Simulation summary

We ran AM05 on the point defect V_Hf^{0} (13-fold site) in Hf4O [#148] (30-atom cell) and found that its computed E_LUMO − E_HOMO is 0.000 eV.

We ran DFT-HSE06 on the point defect B_i^{0} in PtCaP [#26] (24-atom cell) and found that its computed E_LUMO − E_HOMO is 0.000 eV.

We ran DSH on the point defect Rh_P in CuPN2 [#122] (10% Rh) and found that its computed E_LUMO − E_HOMO is 1.919 eV.

We ran DFT-HSE06 on the point defect Cd_Sc in ScY2N3 [#36] (16.7% Cd) and found that its computed E_LUMO − E_HOMO is 0.000 eV.

When the point defect P_O (3-fold site) in Ni4MgO8 [#166] (1 in 16) is calculated with DFT-r2SCAN (remark: not the ground state; doubtful: the moment doesn't fit the electron count, so bands are partly filled on this k-mesh), the computed E_LUMO − E_HOMO is 0.000 eV and the computed maximum gap around the Fermi energy is 0.212 eV.

We ran r²SCAN+D3(BJ) on the point defect Te_I (site 2 of 3) in ZrI2Cl [#38] (1 in 16) and found that its computed E_LUMO − E_HOMO is 0.000 eV.

We ran N12 on antifluorite Mg2Ge [Fm-3m] and found that its computed E_LUMO − E_HOMO is 0.000 eV.

When Zn8K4SrRb11Ge8 [#8] is calculated with r²SCAN+rVV10, the computed E_LUMO − E_HOMO is 0.000 eV.

We ran optB88-vdW on the point defect Bi_Sn (site 1 of 2) in Sn3TiS8 [#12] (1 in 6) and found that its computed E_LUMO − E_HOMO is 0.000 eV.

When H4CuBO4Cl [P4/n] is calculated with DFT-HSE06, the computed E_LUMO − E_HOMO is 3.564 eV and the largest local magnetic moment (spin contribution) is 0.808 μB.

We ran DFT-HSE06 on the point defect Sc_Cu in stannite copper cadmium tin selenide [#121] (1 in 10) and found that its computed E_LUMO − E_HOMO is 0.000 eV.

We ran DFT-HSE06 on the point defect V_In^{0} (site 1 of 2) in Al3GaIn2N6 [#146] (48-atom cell) and found that its computed E_LUMO − E_HOMO is 0.971 eV, its net spin magnetization integrated over the cell is 3 μB and its largest local magnetic moment (spin contribution) is 0.586 μB.

When the point defect P_O (site 5 of 5) in lutetium pyrosilicate [#11] (1 in 28) is calculated with HISS, the computed E_LUMO − E_HOMO is 2.398 eV, the net spin magnetization integrated over the cell is 1 μB and the largest local magnetic moment (spin contribution) is 0.364 μB.

When the point defect I_Te in SbGaS2Te [#9] (1 in 6) is calculated with DFT-HSE06, the computed E_LUMO − E_HOMO is 0.953 eV, the net spin magnetization integrated over the cell is 1 μB and the largest local magnetic moment (spin contribution) is 0.278 μB.

When mercuric telluride [#216] is calculated with rVV10, the computed E_LUMO − E_HOMO is 0.000 eV.

We ran DFT-PBEsol on a neutral O vacancy (site 2 of 2) in SrCaCr2O8 [I-4m2] (36-atom cell) and found that its computed E_LUMO − E_HOMO is 0.000 eV.

When the point defect Fe_Ru in RuLaSbO6 [#149] (1 in 6) is calculated with vdW-DF2, the computed E_LUMO − E_HOMO is 0.000 eV.

When a sheet of V2Sn2S3Se5 is calculated with DFT-r2SCAN (remark: doubtful: the cells may be in different spin or electronic states, so their differences needn't come from the stated change), the computed E_LUMO − E_HOMO is 0.000 eV.

We ran DD-RSH-CAM on the point defect V_Si^{0} (site 1 of 3) in TiSi3O8 [#47] (36-atom cell) and found that its computed E_LUMO − E_HOMO is 3.074 eV, its net spin magnetization integrated over the cell is 4 μB and its largest local magnetic moment (spin contribution) is 0.742 μB.

When Hg substituting for Cu in Ag3CuO2 [R-3m] (1 in 4) is calculated with DFT-PBEsol, the computed E_LUMO − E_HOMO is 0.000 eV.

When the point defect Ru_i^{0} in Ru3Te8 [#148] (33-atom cell) is calculated with r²SCAN+rVV10, the computed E_LUMO − E_HOMO is 0.000 eV.

We ran vdW-DF3-opt1 on Sn4Pb11TlS8Se8 [#2] and found that its computed E_LUMO − E_HOMO is 0.000 eV.

When the point defect Co_Ge in stannite-type CZGS (1 in 4) is calculated with r²SCAN0, the computed E_LUMO − E_HOMO is 0.000 eV and the largest local magnetic moment (spin contribution) is 2.490 μB.

When the point defect C_S (site 1 of 3) in GaCd2AgS4 [#31] (1 in 16) is calculated with GW (G₀W₀@r²SCAN), the computed E_LUMO − E_HOMO is 0.896 eV.